formula; case; theory; distance from Si to Ga (the 4 nearest Ga) [Å]; stretching force constant between Si and Ga (the 4 nearest Ga) [eV/Å²]
gallium nitride (GaN); point defect Si_{N}, net charge -1 e; r2SCAN; 2.19; 14.6